Relaxed structures from a DFT study of interstitial Ar in HfZrO4 (P21)

They can include metastable forms and reference structures, such as a clean host or a free molecule. Learned potentials proposed many of the starting structures, and made any amorphous part.

A periodic cell (ArHf16O64Zr16, charge -4), relaxed in HSE06:
97
Lattice="-0.0046 0 10.5321 10.0993 0 5.2652 -0.0023 10.1551 5.266" pbc="T T T"
O 2.073 0.546 2.102
Zr 1.192 2.447 2.436
Zr 3.883 0.138 2.828
O 0.186 1.274 3.808
O 5.255 1.345 3.866
O 0.188 6.373 3.875
O 0.221 3.798 4.038
O 2.876 0.934 4.611
O 2.894 5.767 4.626
Hf 3.909 2.626 5.136
Hf 6.257 0.059 5.433
Hf 1.132 5.067 5.449
O 2.192 3.222 5.97
O 7.316 3.309 5.996
O 2.169 8.237 6.064
O 4.894 1.349 6.437
O 4.939 6.402 6.42
O 9.757 1.292 6.54
O 4.901 3.869 6.739
O 2.141 5.636 7.14
O 2.035 0.466 7.185
O 7.194 0.722 7.181
O 7.213 5.792 7.257
Zr 1.404 2.378 7.737
Zr 6.239 2.582 7.75
Zr 6.133 7.647 7.757
Zr 1.562 7.443 7.873
Zr 8.918 5.091 8.108
Zr 3.907 5.24 8.085
O 7.972 3.262 8.587
O 7.933 8.35 8.628
O 2.726 3.593 8.696
O 2.666 8.82 8.939
O 5.319 1.182 9.067
O 0.146 1.289 9.082
O 0.054 6.441 9.104
O 5.251 8.966 9.246
O 5.368 6.316 9.294
O 5.253 3.733 9.358
O 0.141 3.925 9.357
O 0.055 8.921 9.366
O 2.546 6.205 9.659
O 7.907 0.736 9.823
Hf 3.679 2.158 9.916
O 7.997 5.764 9.873
O 3.094 0.078 9.974
Hf 3.888 7.676 10.241
Hf 8.994 2.519 10.374
Hf 8.982 7.663 10.401
Hf 0.922 5.337 10.618
Hf 1.249 10.064 10.585
Hf 6.188 0.064 10.691
Hf 6.276 5.031 10.743
Hf 1.193 0.055 10.793
O 1.856 2.145 10.895
Ar 3.202 4.242 11.111
O 7.315 3.241 11.221
O 7.252 8.408 11.213
O 2.185 8.317 11.291
O 9.949 1.245 11.673
O 4.841 1.406 11.701
O 4.776 6.415 11.768
O 9.949 6.372 11.755
O 4.884 8.951 11.834
O 9.908 3.823 11.92
O 9.898 8.945 11.894
O 5.286 4.079 12.303
O 7.232 0.717 12.433
O 7.281 5.925 12.415
O 2.033 5.844 12.481
Zr 6.175 7.668 12.945
Zr 6.292 2.555 13.032
Zr 1.177 7.661 13.001
Zr 8.937 5.115 13.263
Zr 3.814 10.107 13.288
Zr 8.912 10.133 13.3
Zr 3.877 5.217 13.431
O 2.902 3.278 13.714
O 2.948 8.108 13.824
O 7.931 3.329 13.888
O 7.857 8.357 13.857
O 5.274 6.39 14.403
O 5.293 8.876 14.543
O 0.235 8.926 14.589
O 5.21 3.876 14.717
O 7.894 0.811 15.045
O 7.897 5.845 15.095
Hf 8.99 2.571 15.61
Hf 3.87 7.729 15.646
Hf 8.801 7.712 15.611
Hf 6.262 5.108 15.988
O 7.153 8.388 16.531
O 9.765 6.425 17.02
O 10.089 3.87 17.183
O 9.872 8.892 17.192
O 4.807 8.989 17.204
Zr 8.932 10.152 18.563

A periodic cell (ArHf16O64Zr16, charge +4), relaxed in DD-RSH-CAM with forces of up to 0.16 eV/Å left:
97
Lattice="-0.0046 0 10.5321 10.0993 0 5.2652 -0.0023 10.1551 5.266" pbc="T T T"
O 2.079 0.453 1.999
Zr 1.075 2.405 2.765
O 5.204 1.261 3.785
O 0.144 6.295 3.87
O 0.115 1.197 3.983
O 0.206 3.755 4.164
O 2.789 0.811 4.505
O 7.919 0.781 4.538
Hf 3.899 2.534 5.032
Hf 1.202 5.099 5.467
O 2.265 3.326 5.962
O 7.373 3.336 5.987
O 2.09 8.146 6.026
O 4.935 1.291 6.365
O 4.874 6.329 6.44
O 9.857 1.252 6.59
O 4.956 3.791 6.623
O 7.198 0.683 7.171
O 2.265 0.794 7.173
O 7.208 5.774 7.208
O 2.2 5.742 7.279
Zr 6.377 2.549 7.637
Zr 1.252 2.55 7.695
Zr 1.174 7.593 7.79
Zr 6.239 7.58 7.768
Zr 4.009 0.094 7.869
Zr 3.949 5.032 7.924
Zr 8.894 5.019 8.085
Zr 3.843 10.111 8.074
O 3.079 3.152 8.588
O 8.068 3.161 8.572
O 2.855 8.247 8.709
O 7.86 8.378 8.654
O 0.221 1.223 9.148
O 5.199 1.327 9.067
O 5.141 6.365 9.124
O 5.539 3.919 9.197
O 0.191 6.349 9.2
O 5.196 8.905 9.338
O 0.245 3.812 9.397
O 0.161 8.874 9.356
O 7.85 0.735 9.839
O 7.912 5.797 9.784
O 2.859 5.658 9.888
Hf 4.378 2.769 10.259
Hf 8.873 7.542 10.392
Hf 3.914 7.673 10.414
Hf 8.91 2.505 10.46
Hf 6.279 10.12 10.638
Hf 1.19 10.113 10.745
Ar 2.026 2.234 10.768
O 3.067 4.563 10.77
Hf 1.002 5.22 10.769
Hf 6.301 5.168 10.772
O 7.26 3.307 11.246
O 7.202 8.314 11.242
O 2.221 8.391 11.348
O 4.834 1.278 11.644
O 9.971 1.266 11.799
O 9.923 6.318 11.79
O 4.866 6.373 11.762
O 4.873 8.891 11.926
O 0.108 3.803 12.018
O 5.024 3.823 11.963
O 9.969 3.792 12.002
O 9.828 8.83 11.979
O 7.239 0.747 12.439
O 7.284 5.849 12.46
O 2.125 5.996 12.49
Zr 6.284 2.526 13.039
Zr 1.025 7.615 13.028
Zr 6.226 7.622 13.043
Zr 8.903 0.012 13.338
Zr 3.82 5.115 13.261
Zr 8.947 5.066 13.344
Zr 8.847 10.143 13.397
O 2.84 3.262 13.671
O 7.955 3.277 13.898
O 7.887 8.363 13.915
O 2.76 8.638 14.021
O 5.185 6.367 14.368
O 5.224 8.903 14.547
O 5.212 3.819 14.563
O 0.099 8.817 14.617
O 2.772 9.813 14.846
O 2.839 5.863 15.044
O 7.914 5.842 15.074
Hf 8.966 2.493 15.607
Hf 8.853 7.649 15.633
Hf 3.89 7.614 15.682
Hf 6.242 5.08 15.918
Hf 6.208 10.106 15.985
Hf 0.989 9.928 16.112
O 7.193 8.345 16.542
O 9.796 6.387 17.082
O 4.824 8.854 17.23
O 9.882 8.892 17.228

A periodic cell (ArHf16O64Zr16, charge +3, net moment 1 μB), relaxed in DD-RSH-CAM with forces of up to 0.26 eV/Å left:
97
Lattice="-0.0046 0 10.5321 10.0993 0 5.2652 -0.0023 10.1551 5.266" pbc="T T T"
O 2.174 0.701 1.936
Zr 1.064 2.418 2.722
O 2.873 3.176 3.297
O 5.199 1.2 3.79
O 0.193 6.339 3.785
O 0.123 1.196 3.918
O 0.187 3.769 4.107
O 2.808 0.726 4.538
O 7.883 0.766 4.536
O 2.902 5.721 4.549
Hf 3.875 2.457 5.087
Hf 1.197 5.056 5.446
O 2.223 3.26 5.986
O 7.303 3.295 5.957
O 2.206 8.346 5.993
O 4.899 1.22 6.413
O 9.949 1.287 6.516
O 4.875 6.302 6.48
O 4.899 3.769 6.632
O 7.267 0.703 7.115
O 2.176 0.697 7.175
O 2.185 5.793 7.184
O 7.255 5.769 7.186
Zr 6.33 2.515 7.611
Zr 1.213 2.505 7.688
Zr 1.176 7.629 7.692
Zr 6.214 7.561 7.777
Zr 3.863 5.011 8.007
Zr 3.848 10.083 8.047
Zr 8.925 5.034 8.05
O 2.963 3.206 8.621
O 8.014 3.192 8.569
O 2.83 8.327 8.643
O 7.888 8.363 8.624
O 5.356 1.155 9.001
O 0.073 6.383 9.004
O 5.144 6.278 9.12
O 0.22 1.283 9.151
O 5.405 3.76 9.195
O 0.169 3.812 9.281
O 5.199 8.82 9.337
O 0.151 8.857 9.319
O 2.94 0.723 9.804
O 7.906 0.684 9.825
O 7.891 5.804 9.787
O 2.73 5.791 9.854
Hf 4.288 2.35 10.144
Hf 8.877 2.489 10.407
Hf 3.828 7.574 10.363
Hf 8.888 7.584 10.357
Hf 0.903 5.26 10.451
Hf 6.225 5.062 10.667
Hf 1.158 10.109 10.703
Hf 6.219 10.089 10.665
Ar 2.102 2.981 11.009
O 7.236 3.273 11.235
O 2.146 8.34 11.284
O 7.235 8.322 11.26
O 4.956 1.17 11.658
O 4.859 6.274 11.736
O 9.919 6.331 11.687
O 9.942 1.288 11.762
O 4.861 3.7 11.86
O 9.943 3.792 11.943
O 4.841 8.82 11.937
O 9.922 8.881 11.935
O 2.2 5.145 12.273
O 7.259 0.694 12.414
O 7.2 5.782 12.42
O 2.515 6.288 12.736
Zr 6.267 2.431 12.976
Zr 6.189 7.581 12.979
Zr 1.014 7.826 13.073
Zr 8.85 5.021 13.238
Zr 3.826 10.062 13.301
Zr 8.871 10.099 13.311
Zr 8.893 0.047 13.364
Zr 4.07 4.909 13.404
O 7.936 3.208 13.836
O 2.77 8.397 13.944
O 7.843 8.353 13.894
O 5.282 6.289 14.408
O 5.281 3.735 14.565
O 5.179 8.807 14.585
O 0.123 8.922 14.62
O 7.956 5.764 15.088
Hf 8.933 2.501 15.619
Hf 3.856 7.544 15.637
Hf 8.854 7.632 15.592
Hf 6.275 9.995 15.949
Hf 6.254 5.071 15.982
Hf 1.219 10.136 15.985
O 7.204 8.257 16.53
O 9.979 6.444 16.989
O 10.011 3.835 17.194
O 4.87 8.817 17.242
O 9.833 8.955 17.205

A periodic cell (ArHf16O64Zr16, charge +2), relaxed in DD-RSH-CAM with forces of up to 0.12 eV/Å left:
97
Lattice="-0.0046 0 10.5321 10.0993 0 5.2652 -0.0023 10.1551 5.266" pbc="T T T"
O 2.234 0.738 1.905
Zr 1.161 2.512 2.443
O 2.837 3.233 3.333
O 0.149 1.253 3.792
O 0.118 6.307 3.815
O 5.279 1.237 3.881
O 0.131 3.788 3.975
O 2.872 0.726 4.534
O 2.788 5.827 4.522
O 8.006 0.629 4.572
Hf 3.872 2.461 5.078
Hf 1.147 5.052 5.369
Ar 7.13 2.921 5.771
O 2.245 3.288 5.941
O 2.168 8.288 6.038
O 9.996 1.206 6.406
O 4.878 1.269 6.523
O 4.704 6.399 6.511
O 4.965 3.826 6.756
O 2.233 0.718 7.126
O 7.143 5.743 7.103
O 7.203 0.715 7.211
O 2.104 5.717 7.202
Zr 1.274 2.509 7.607
Zr 1.162 7.541 7.781
Zr 6.208 7.58 7.771
Zr 6.069 2.423 8.024
Zr 8.845 5.068 8.027
Zr 3.792 5.028 8.093
Zr 3.879 10.118 8.075
O 7.831 3.265 8.523
O 2.941 3.155 8.588
O 2.846 8.329 8.627
O 7.89 8.304 8.628
O 0.316 1.163 9.017
O 5.177 6.28 9.11
O 5.148 1.167 9.205
O 0.356 3.78 9.155
O 0.21 8.884 9.332
O 5.173 3.734 9.442
O 5.225 8.835 9.364
O 2.853 0.652 9.845
O 7.833 0.802 9.791
O 2.765 5.821 9.79
O 7.847 5.801 9.777
Hf 8.916 2.493 10.321
Hf 3.789 2.454 10.447
Hf 3.856 7.571 10.376
Hf 8.903 7.574 10.363
Hf 1.102 5.083 10.684
Hf 6.196 5.051 10.726
Hf 1.209 10.122 10.683
Hf 6.255 10.076 10.741
O 2.131 3.283 11.224
O 7.276 3.304 11.26
O 2.202 8.336 11.272
O 7.253 8.314 11.3
O 9.951 1.242 11.665
O 4.846 6.31 11.74
O 9.901 6.291 11.694
O 4.894 1.25 11.773
O 9.949 3.746 11.841
O 4.865 3.766 11.995
O 4.9 8.849 11.993
O 9.923 8.821 11.99
O 7.234 0.72 12.447
O 2.115 5.775 12.418
O 7.232 5.778 12.478
Zr 6.253 2.488 12.977
Zr 1.148 7.575 13.015
Zr 6.273 7.581 13.073
Zr 8.941 4.944 13.172
Zr 3.788 5.026 13.286
Zr 3.835 10.081 13.321
Zr 8.893 10.148 13.291
O 8.083 3.006 13.805
O 2.798 8.352 13.899
O 7.891 8.483 13.927
O 5.064 6.325 14.356
O 10.081 6.313 14.375
O 5.187 3.792 14.635
O 0.156 8.826 14.61
O 5.212 8.827 14.627
O 7.825 5.046 15.004
O 7.463 6.406 15.093
Hf 9.329 2.378 15.385
Hf 3.792 7.626 15.609
Hf 8.973 7.747 15.673
Hf 5.919 5.235 15.944
Hf 1.212 10.021 15.991
Hf 6.228 10.092 16.004
O 7.3 8.433 16.613
O 9.845 6.347 16.978
O 9.824 3.759 17.078
O 9.952 8.877 17.231
O 4.886 8.871 17.25
Zr 8.866 10.088 18.58

A periodic cell (ArHf16O64Zr16, charge +1, net moment 1 μB), relaxed in DD-RSH-CAM with forces of up to 0.13 eV/Å left:
97
Lattice="-0.0046 0 10.5321 10.0993 0 5.2652 -0.0023 10.1551 5.266" pbc="T T T"
O 2.105 0.594 2.022
Zr 1.135 2.49 2.566
Zr 3.944 0.01 2.818
O 2.846 3.313 3.254
O 5.234 1.285 3.82
O 0.16 6.367 3.841
O 0.146 1.281 3.864
O 0.165 3.826 4.096
O 2.82 0.822 4.505
O 2.868 5.835 4.581
Hf 3.848 2.534 5.12
Hf 1.177 0.031 5.434
Hf 6.277 0.025 5.415
Hf 1.178 5.107 5.439
O 2.208 3.339 5.993
O 7.328 3.349 6.029
O 2.193 8.35 5.977
O 4.883 1.269 6.389
O 9.781 1.274 6.543
O 4.867 6.363 6.477
O 4.906 3.812 6.789
O 2.195 0.823 7.154
O 7.218 0.756 7.158
O 2.199 5.819 7.178
O 7.226 5.836 7.221
Zr 6.27 2.538 7.731
Zr 1.147 2.577 7.714
Zr 1.25 7.646 7.736
Zr 6.231 7.605 7.764
Zr 8.894 0.011 8.042
Zr 3.86 5.062 8.053
Zr 8.903 5.089 8.095
O 7.939 3.299 8.615
O 7.905 8.388 8.626
O 2.873 8.47 8.625
O 2.822 3.247 8.658
O 5.199 1.146 8.944
O 0.175 1.317 9.12
O 5.153 6.313 9.114
O 0.068 6.443 9.086
O 0.172 8.926 9.347
O 5.239 8.894 9.316
O 5.235 3.702 9.412
O 0.211 3.898 9.369
O 2.923 0.357 9.685
O 2.625 6.099 9.691
O 7.868 0.786 9.788
O 7.894 5.844 9.812
Hf 3.856 2.096 10.079
Hf 3.856 7.635 10.348
Hf 8.921 2.55 10.377
Hf 8.927 7.619 10.379
Hf 0.955 5.361 10.629
Hf 1.143 0.034 10.729
Hf 6.24 5.02 10.739
O 1.975 2.046 11.163
Ar 3.154 4.179 11.155
O 7.324 3.305 11.273
O 7.311 8.441 11.26
O 2.289 8.531 11.319
O 4.875 1.322 11.669
O 9.922 1.311 11.739
O 4.838 6.36 11.718
O 9.954 6.381 11.727
O 0.029 3.879 11.944
O 4.948 8.86 11.892
O 9.934 3.853 11.974
O 9.965 8.911 11.973
O 5.262 4.013 12.314
O 7.251 0.727 12.413
O 2.097 5.932 12.425
O 7.298 5.93 12.399
Zr 1.164 7.646 13.025
Zr 6.243 7.624 12.985
Zr 6.326 2.535 13.075
Zr 3.802 9.984 13.147
Zr 8.917 0.014 13.334
Zr 8.885 5.129 13.303
Zr 3.901 5.161 13.439
O 2.924 8.193 13.819
O 7.942 3.355 13.926
O 7.879 8.411 13.895
O 5.266 6.357 14.398
O 0.167 8.925 14.614
O 5.244 8.855 14.575
O 5.163 3.831 14.771
O 7.884 0.853 15.033
O 7.884 5.874 15.085
Hf 3.877 7.652 15.641
Hf 8.855 7.711 15.606
Hf 8.966 2.577 15.65
Hf 6.249 10.119 15.947
Hf 6.243 5.096 16.002
O 7.218 8.382 16.541
O 9.8 6.456 17.006
O 4.883 8.911 17.227
O 9.936 8.943 17.216

A periodic cell (ArHf16O64Zr16), relaxed in DD-RSH-CAM with forces of up to 0.13 eV/Å left:
97
Lattice="-0.0046 0 10.5321 10.0993 0 5.2652 -0.0023 10.1551 5.266" pbc="T T T"
O 2.047 0.408 2.126
Zr 1.211 2.417 2.454
O 2.884 3.275 3.221
O 0.161 1.297 3.837
O 5.22 1.288 3.806
O 0.185 6.387 3.836
O 0.184 3.845 4.074
O 2.846 0.8 4.543
O 2.896 5.82 4.578
Hf 3.86 2.532 5.109
Hf 1.18 0.04 5.423
Hf 6.278 0.035 5.394
Hf 1.191 5.11 5.427
O 2.197 8.314 5.949
O 2.211 3.331 5.965
O 7.341 3.349 6.024
O 4.893 1.277 6.386
O 9.768 1.272 6.528
O 4.889 6.373 6.472
O 4.926 3.822 6.789
O 2.196 0.813 7.171
O 7.213 0.75 7.159
O 2.207 5.819 7.175
O 7.253 5.853 7.216
Zr 6.265 2.539 7.744
Zr 1.154 2.589 7.706
Zr 1.256 7.681 7.709
Zr 6.24 7.624 7.754
Zr 8.905 0.02 8.034
Zr 3.87 5.077 8.056
Zr 8.937 5.09 8.088
Zr 3.877 10.146 8.075
O 2.844 3.269 8.607
O 7.94 3.315 8.605
O 2.933 8.37 8.617
O 7.923 8.397 8.619
O 5.177 1.16 8.945
O 0.152 1.338 9.084
O 5.189 6.318 9.111
O 0.102 6.457 9.086
O 0.218 3.921 9.336
O 0.184 8.936 9.338
O 5.257 8.893 9.311
O 5.238 3.709 9.419
O 2.946 0.312 9.693
O 2.669 6.055 9.709
O 7.869 0.798 9.77
O 7.927 5.842 9.814
Hf 3.767 2.097 10.091
Hf 8.952 2.565 10.342
Hf 3.881 7.625 10.348
Hf 8.955 7.644 10.37
Hf 0.98 5.352 10.625
Hf 6.272 5.01 10.726
Hf 1.197 0.079 10.765
O 1.912 2.117 11.018
Ar 3.208 4.189 11.178
O 7.315 8.444 11.242
O 7.345 3.294 11.257
O 2.285 8.517 11.293
O 4.856 1.341 11.654
O 9.933 1.321 11.715
O 4.868 6.359 11.72
O 9.97 6.39 11.722
O 0.028 3.882 11.924
O 4.954 8.865 11.881
O 9.945 3.863 11.957
O 9.95 8.909 11.95
O 5.315 4.029 12.333
O 7.254 0.728 12.401
O 2.114 5.931 12.431
O 7.324 5.94 12.396
Zr 6.263 7.63 12.969
Zr 1.186 7.66 13.017
Zr 6.34 2.521 13.077
Zr 3.829 9.996 13.144
Zr 8.932 0.024 13.328
Zr 8.914 5.144 13.3
Zr 3.93 5.159 13.439
O 2.959 8.181 13.795
O 7.949 3.373 13.917
O 7.903 8.405 13.882
O 5.292 6.361 14.395
O 5.267 8.862 14.56
O 0.191 8.952 14.606
O 5.173 3.84 14.779
O 7.871 0.876 15.014
O 7.911 5.878 15.087
Hf 8.993 2.595 15.634
Hf 3.898 7.653 15.628
Hf 8.869 7.717 15.604
Hf 6.238 10.151 15.939
Hf 6.268 5.096 16.009
O 7.225 8.399 16.526
O 9.83 6.464 16.999
O 4.883 8.921 17.207
O 9.943 8.952 17.208

A periodic cell (ArHf16O64Zr16, charge -1, net moment 1 μB), relaxed in DD-RSH-CAM with forces of up to 0.10 eV/Å left:
97
Lattice="-0.0046 0 10.5321 10.0993 0 5.2652 -0.0023 10.1551 5.266" pbc="T T T"
O 2.255 0.844 1.931
Zr 1.19 2.579 2.475
Zr 3.891 0.058 2.825
O 2.861 3.293 3.354
O 0.135 1.326 3.754
O 5.208 1.336 3.837
O 0.163 6.406 3.865
O 0.167 3.873 4.069
O 2.85 0.793 4.581
O 7.815 0.771 4.559
O 2.884 5.737 4.568
Hf 3.867 2.591 5.101
Hf 1.188 0.017 5.418
Hf 6.193 0.037 5.453
Hf 1.162 5.159 5.454
Hf 1.287 9.705 5.802
O 1.988 7.785 5.934
O 2.16 3.287 5.954
O 7.226 3.316 5.989
O 9.921 1.201 6.412
O 4.87 1.332 6.455
O 4.851 6.426 6.462
O 4.87 3.865 6.699
O 7.196 0.777 7.203
O 7.22 5.866 7.183
O 2.167 0.734 7.32
O 2.098 5.645 7.276
Zr 1.134 2.642 7.639
Zr 6.209 2.564 7.715
Zr 6.216 7.656 7.741
Zr 1.19 7.551 7.83
Zr 8.89 0.031 8.054
Zr 3.853 5.14 8.058
Zr 8.911 5.11 8.051
O 7.907 3.32 8.579
O 2.938 3.39 8.628
O 2.9 8.413 8.607
O 7.886 8.373 8.652
O 5.009 1.352 9.141
O 5.213 6.428 9.125
O 0.102 6.387 9.194
O 5.32 3.933 9.337
O 0.191 3.86 9.352
O 0.137 8.96 9.375
O 5.219 8.954 9.35
O 7.813 0.83 9.781
O 2.809 5.949 9.805
O 7.917 5.863 9.798
Ar 1.857 1.623 9.908
Hf 8.896 2.583 10.329
Hf 4.059 2.827 10.449
Hf 3.862 7.672 10.37
Hf 8.905 7.651 10.381
Hf 6.157 0.058 10.696
Hf 1.166 5.139 10.719
Hf 6.283 5.196 10.732
O 7.248 3.354 11.247
O 2.172 8.416 11.232
O 7.2 8.384 11.255
O 2.377 3.56 11.356
O 9.98 1.32 11.563
O 4.856 1.398 11.72
O 4.859 6.412 11.729
O 9.849 6.321 11.775
O 9.869 3.838 11.945
O 4.954 3.928 11.984
O 9.781 8.771 12.001
O 4.856 8.94 11.963
O 7.206 0.839 12.421
O 2.1 5.862 12.469
O 7.234 5.871 12.464
Zr 6.248 2.618 13.035
Zr 1.146 7.648 13.005
Zr 6.233 7.658 13.022
Zr 8.831 0.004 13.268
Zr 3.791 5.154 13.34
Zr 8.904 5.13 13.368
Zr 3.832 10.037 13.372
O 2.991 8.049 13.669
O 7.835 3.419 13.939
O 7.918 8.389 13.901
O 9.832 1.526 14.004
O 5.196 6.385 14.379
O 5.371 8.904 14.533
O 5.192 3.864 14.608
O 0.175 8.981 14.644
O 7.839 5.919 15.096
O 3.143 9.713 15.366
Hf 8.882 2.498 15.607
Hf 3.831 7.684 15.562
Hf 8.88 7.678 15.648
Hf 6.19 5.124 15.961
O 7.261 8.489 16.568
O 9.876 6.393 17.033
O 9.953 3.812 17.213
O 9.916 8.932 17.234
O 4.896 8.96 17.254

A periodic cell (ArHf16O64Zr16, charge -2), relaxed in DD-RSH-CAM:
97
Lattice="-0.0046 0 10.5321 10.0993 0 5.2652 -0.0023 10.1551 5.266" pbc="T T T"
O 2.34 1.077 1.795
Zr 1.194 2.623 2.448
O 2.852 3.328 3.361
O 0.141 1.345 3.741
O 5.176 1.326 3.827
O 0.162 6.423 3.871
O 0.156 3.909 4.079
O 2.81 0.726 4.529
O 7.805 0.786 4.559
O 2.91 5.729 4.576
Hf 3.87 2.564 5.057
Hf 1.161 0.019 5.429
Hf 6.162 0.042 5.417
Hf 1.17 5.202 5.461
O 1.912 7.706 5.839
O 2.158 3.269 5.93
Hf 1.331 9.767 5.86
O 7.218 3.319 5.988
O 9.919 1.231 6.413
O 4.847 1.319 6.441
O 4.841 6.42 6.484
O 4.871 3.862 6.704
O 7.185 0.781 7.195
O 7.212 5.869 7.194
O 2.164 0.715 7.303
O 2.098 5.63 7.292
Zr 1.148 2.662 7.618
Zr 6.197 2.56 7.717
Zr 1.211 7.592 7.787
Zr 6.199 7.664 7.763
Zr 8.893 0.058 8.048
Zr 3.653 10.015 8.045
Zr 3.856 5.14 8.084
Zr 8.905 5.129 8.062
O 7.899 3.33 8.576
O 2.942 3.377 8.601
O 2.999 8.127 8.611
O 7.88 8.377 8.665
O 4.989 1.346 9.109
O 0.13 6.412 9.202
O 5.261 6.398 9.161
O 0.189 3.879 9.351
O 5.316 3.906 9.357
O 5.197 8.927 9.361
O 0.128 8.971 9.382
O 7.813 0.845 9.775
O 7.933 5.868 9.818
Ar 1.851 1.627 9.855
O 2.876 5.848 9.875
Hf 8.901 2.605 10.325
Hf 3.886 7.62 10.42
Hf 8.929 7.68 10.39
Hf 4.042 2.817 10.475
Hf 6.168 0.054 10.7
Hf 1.161 5.163 10.726
Hf 6.303 5.173 10.746
O 2.166 8.395 11.214
O 7.266 3.36 11.251
O 2.349 3.584 11.338
O 7.21 8.394 11.259
O 9.973 1.339 11.559
O 4.929 1.413 11.658
O 9.834 6.342 11.797
O 4.883 6.392 11.768
O 9.882 3.863 11.944
O 4.948 3.912 12.002
O 9.801 8.817 12.002
O 4.863 8.934 11.969
O 7.225 0.82 12.425
O 2.098 5.871 12.492
O 7.242 5.877 12.479
Zr 1.145 7.666 13.022
Zr 6.249 7.665 13.03
Zr 6.219 2.565 13.051
Zr 8.843 0.009 13.289
Zr 8.914 5.138 13.378
Zr 3.801 5.153 13.352
Zr 3.839 10.035 13.37
O 2.999 8.056 13.666
O 7.824 3.423 13.933
O 7.925 8.4 13.904
O 9.823 1.555 13.993
O 5.207 6.392 14.401
O 5.37 8.907 14.533
O 5.189 3.865 14.619
O 0.177 8.996 14.639
O 7.852 5.92 15.109
O 3.14 9.706 15.393
Hf 8.872 2.519 15.596
Hf 3.816 7.681 15.575
Hf 8.885 7.682 15.653
Hf 6.185 5.125 15.975
O 7.26 8.476 16.576
O 9.872 6.417 17.052
O 9.933 3.845 17.204
O 4.886 8.941 17.243
O 9.915 8.946 17.238

A periodic cell (ArHf16O64Zr16, charge -4), relaxed in DD-RSH-CAM with forces of up to 0.13 eV/Å left:
97
Lattice="-0.0046 0 10.5321 10.0993 0 5.2652 -0.0023 10.1551 5.266" pbc="T T T"
O 2.09 0.554 2.097
Zr 1.193 2.439 2.433
Zr 3.883 0.115 2.821
O 0.174 1.274 3.784
O 5.244 1.337 3.839
O 0.175 6.367 3.862
O 0.2 3.796 4.059
O 2.871 0.942 4.584
O 2.88 5.79 4.611
Hf 3.912 2.607 5.134
Hf 6.264 0.046 5.433
Hf 1.136 5.056 5.449
O 2.21 3.229 5.97
O 7.329 3.328 6.008
O 2.188 8.256 6.09
O 4.915 1.345 6.416
O 4.951 6.398 6.415
O 9.771 1.283 6.524
O 4.918 3.866 6.755
O 2.16 5.641 7.128
O 2.063 0.479 7.153
O 7.211 0.74 7.168
O 7.228 5.817 7.247
Zr 1.413 2.36 7.716
Zr 6.241 2.571 7.757
Zr 6.136 7.639 7.763
Zr 1.578 7.427 7.878
Zr 8.912 5.085 8.108
Zr 3.902 5.228 8.08
O 7.952 3.287 8.594
O 7.912 8.376 8.64
O 2.705 3.594 8.698
O 2.639 8.827 8.96
O 5.309 1.17 9.056
O 0.142 1.293 9.06
O 0.054 6.438 9.095
O 5.354 6.302 9.281
O 5.233 8.956 9.259
O 5.241 3.72 9.365
O 0.098 3.938 9.384
O 0.022 8.932 9.39
O 2.543 6.206 9.65
O 7.893 0.759 9.805
Hf 3.672 2.152 9.913
O 7.98 5.785 9.86
O 3.085 0.093 9.966
Hf 3.88 7.665 10.248
Hf 8.989 2.504 10.373
Hf 8.979 7.656 10.407
Hf 0.921 5.33 10.617
Hf 1.267 10.046 10.57
Hf 6.19 0.057 10.684
Hf 6.276 5.028 10.745
Hf 1.198 0.046 10.804
O 1.858 2.146 10.906
Ar 3.206 4.248 11.104
O 7.334 3.261 11.232
O 7.264 8.419 11.227
O 2.195 8.316 11.306
O 9.972 1.238 11.651
O 4.861 1.393 11.689
O 9.959 6.362 11.743
O 4.788 6.414 11.76
O 9.931 3.815 11.944
O 0.001 3.871 11.942
O 4.9 8.945 11.857
O 9.904 8.936 11.908
O 5.293 4.072 12.31
O 7.26 0.741 12.412
O 7.292 5.933 12.409
O 2.046 5.862 12.478
Zr 6.301 2.547 13.022
Zr 1.177 7.651 13.013
Zr 6.182 7.656 12.956
Zr 8.936 5.106 13.263
Zr 3.811 10.103 13.291
Zr 8.914 10.126 13.293
Zr 3.874 5.201 13.431
O 2.883 3.299 13.719
O 2.927 8.14 13.84
O 7.909 3.345 13.898
O 7.839 8.377 13.867
O 5.256 6.387 14.391
O 0.221 8.925 14.607
O 5.277 8.865 14.559
O 5.186 3.879 14.729
O 7.883 0.826 15.033
O 7.878 5.866 15.082
Hf 8.98 2.561 15.612
Hf 3.865 7.714 15.65
Hf 8.793 7.705 15.614
Hf 6.264 5.1 15.988
O 7.169 8.404 16.548
O 9.774 6.424 17.009
O 9.889 8.885 17.218
O 4.826 8.982 17.213
Zr 8.934 10.145 18.559
